Calculated properties

GaPOS3 (space group P1) was studied in r²SCAN, where its softest optical mode frequency at q = 0 (negative if unstable) equals 94.66 cm-1, its mean electronic dielectric constant ε∞ equals 4.416 and its mean long-wavelength refractive index equals 2.101.
Within r2SCAN+rVV10, Hf3MoSe5Te3 (space group P3m1) is found to have a softest optical mode frequency at q = 0 (negative if unstable) of 15.29 cm-1.
tetragonal iron aluminum silicide (Fe2AlSi) (space group P4/mmm, #123) (-2.4% biaxial strain in the (100) plane) was studied in r²SCAN, where its softest optical mode frequency at q = 0 (negative if unstable) equals 232.2 cm-1.
CuPN2 (space group I-42d) (-3.6% uniaxial strain along [001]) was studied in PBEsol, where its softest optical mode frequency at q = 0 (negative if unstable) equals 112.0 cm-1, its mean electronic dielectric constant ε∞ equals 6.807, its mean long-wavelength refractive index equals 2.609 and its refractive index difference ne − no equals -0.064.
Within r²SCAN, monoclinic Hg1 Se2 Te2 Zn3 (space group Pm, #6) is found to have a softest optical mode frequency at q = 0 (negative if unstable) of 24.88 cm-1.
Within MACE-MPA-0 (machine-learned potential), tetragonal NiAgCu2 intermetallic (space group P4mm, #99) is found to have a softest optical mode frequency at q = 0 (negative if unstable) of 96.79 cm-1.
Ga6N2P3As (space group P3m1) was studied in r²SCAN, where its softest optical mode frequency at q = 0 (negative if unstable) equals 49.03 cm-1.
Within PET-OMat-S (machine-learned potential), monoclinic lead dioxide (PbO2) (space group C2/m, #12) (+3% uniaxial strain along [010]) is found to have a softest optical mode frequency at q = 0 (negative if unstable) of 72.12 cm-1.
Within PBEsol, rhombohedral zinc rhodium fluoride (ZnRhF6) (space group R-3, #148) is found to have a softest optical mode frequency at q = 0 (negative if unstable) of 126.7 cm-1.
Within PBEsol, trigonal Al3 As4 In3 Sb2 (space group P3m1, #156) (-2% biaxial strain in the (11-20) plane) is found to have a softest optical mode frequency at q = 0 (negative if unstable) of 27.49 cm-1.
Within PBEsol, Ti2GeN (space group P63/mmc) is found to have a softest optical mode frequency at q = 0 (negative if unstable) of 97.84 cm-1, an e-ph resistivity at room temperature (I ∥ ab) of 13.09 μΩ·cm, a phonon-induced electrical resistivity in the c direction at room temperature of 39.32 μΩ·cm, an electron-phonon coupling constant λ of 0.386 and a 300 K electron mean free path of 6.565 nm.
tetragonal TaAgPtZn intermetallic (space group I-4m2, #119) (on the lattice of TaRhPtZn) was studied in r²SCAN, where its softest optical mode frequency at q = 0 (negative if unstable) equals 126.2 cm-1.
Within r2SCAN+D3(BJ), monoclinic Hf1 Se2 Te2 Zr1 (space group Cm, #8) is found to have a softest optical mode frequency at q = 0 (negative if unstable) of 62.87 cm-1.
Within PBEsol, tetragonal C3 N1 Ti4 V4 (space group I4mm, #107) is found to have a softest optical mode frequency at q = 0 (negative if unstable) of 144.6 cm-1.
Within PBEsol, rhombohedral titanium copper carbide (Ti2Cu2C) (space group R-3m, #166) is found to have a softest optical mode frequency at q = 0 (negative if unstable) of 90.30 cm-1.
Within r²SCAN, tetragonal zinc molybdate (ZnMoO4) (space group I4_1/a, #88) is found to have a softest optical mode frequency at q = 0 (negative if unstable) of -50.45 cm-1.
Within PBEsol, orthorhombic Y2Ni2Ga intermetallic (space group Immm, #71) (-1.5% biaxial strain in the (001) plane) is found to have a softest optical mode frequency at q = 0 (negative if unstable) of 126.7 cm-1.
Within PBEsol, L21 TiCo2Al (+1% uniaxial strain along [110]) is found to have a softest optical mode frequency at q = 0 (negative if unstable) of 219.3 cm-1.
tetragonal Ir8PdPt intermetallic (space group P4/m, #83) was studied in r²SCAN, where its softest optical mode frequency at q = 0 (negative if unstable) equals 114.4 cm-1.
Within rVV10, Ga4TeS3 (space group P3m1) (-2.25% biaxial strain in the (0001) plane, other dimensions held) is found to have a softest optical mode frequency at q = 0 (negative if unstable) of 22.10 cm-1.
orthorhombic indium gallium antimonide (InGa2Sb3) (space group Imm2, #44) was studied in PBEsol, where its softest optical mode frequency at q = 0 (negative if unstable) equals 43.20 cm-1, its average κL at room temperature equals 13.05 W/m-K and its isotopically pure lattice thermal conductivity κ_pure at room temperature, averaged over x, y and z equals 13.17 W/m-K.
Within r²SCAN, Al5P2AsN2 (space group I-4m2) is found to have a softest optical mode frequency at q = 0 (negative if unstable) of 87.66 cm-1, a mean electronic dielectric constant ε∞ of 7.122 and a mean long-wavelength refractive index of 2.669.
cubic Cu3 S4 Sb1 (space group P-43m, #215) (on the lattice of Cu3AsS4) was studied in HSE06, where its softest optical mode frequency at q = 0 (negative if unstable) equals 60.28 cm-1.
Within PBEsol, IrNiCu (space group I4mm) is found to have a softest optical mode frequency at q = 0 (negative if unstable) of 142.8 cm-1.
Mn (space group R-3m) (+2% biaxial strain in the (0001) plane) was studied in MEAM (force field), where its softest optical mode frequency at q = 0 (negative if unstable) equals 78.69 cm-1.
Within PET-OMat-S+D3(BJ) (machine-learned potential), monoclinic cesium potassium silver phosphide (Cs3KAg2P2) (space group Pm, #6) is found to have a softest optical mode frequency at q = 0 (negative if unstable) of 45.98 cm-1.
Within PBEsol, tetragonal F1 La1 Pb1 S2 (space group P4/nmm, #129) (on the lattice of BaLaS2F) is found to have a softest optical mode frequency at q = 0 (negative if unstable) of -59.20 cm-1.
tetragonal dinickel boride (Ni2B) (space group I4/mcm, #140) (-2% biaxial strain in the (001) plane) was studied in PBEsol, where its softest optical mode frequency at q = 0 (negative if unstable) equals 150.3 cm-1.
orthorhombic indium aluminum gallium antimonide (InAlGa2Sb4) (space group Amm2, #38) was studied in r²SCAN, where its softest optical mode frequency at q = 0 (negative if unstable) equals 36.93 cm-1.
Within PET-OMAD-S (machine-learned potential), rhombohedral silver tantalum chloride (AgTaCl6) (space group R-3, #148) (at 0.5 GPa) is found to have a softest optical mode frequency at q = 0 (negative if unstable) of 49.47 cm-1.
tetragonal scandium yttrium nitride (ScYN2) (space group P4/nmm, #129) was studied in LDA, where its softest optical mode frequency at q = 0 (negative if unstable) equals 130.5 cm-1.
Within PET-OMat-S (machine-learned potential), NbW2Mo9 (space group Immm) is found to have a softest optical mode frequency at q = 0 (negative if unstable) of 130.5 cm-1.